compound & case & functional & Wiberg bond index of the Sn–N bond to the leaving group & IAO charge on the central Sn atom [e] & charge of the departing N atom in the intrinsic atomic orbital basis [e] & Sn-O Wiberg bond order (new bond) \\
\hline
the intermediate in the aqueous cleavage of the Sn-N bond of SnF3-NHSn(OH)3 (a cluster model of the oxidised surface of a nitride of Sn) by HF & 3 further explicit waters, etchant at 1 mol/L, a path on which the metal first binds the new group; at this point: with the bond whole and a new group other than water on the metal & ωB97M-V/SMD//B3LYP-D4 & 0.46 & 2.08 & -0.95 & 0.51 \\